Simulation summary

SevenNet-0 (machine-learned potential) predicts that Sc2InGaO6 in P-6m2 has a stiffness matrix element C44 of 72.26 GPa, a Voigt-Reuss-Hill Poisson ratio ν_VRH of 0.334, a polycrystalline longitudinal sound velocity of 7.015 km/s, a transverse sound velocity vt of the polycrystalline aggregate of 3.502 km/s and a ΘD (elastic) of 505.4 K. PBE predicts that TlCsBr2 in P-3m1, no. 164 has a volume per atom of 44.3 Å^3/atom. PBE gives La2BeSb2Te in P-6m2, no. 187 a frequency of the lowest Γ-point optical mode (negative values denote imaginary frequencies) of 20.93 cm^-1. PBE+D3(BJ) gives t-selenium (-1.2% biaxial strain in the (0001) plane) an energy relative to the unstrained structure of 0.815 meV/atom and a mean in-plane stress (negative in compression) of -0.401 GPa.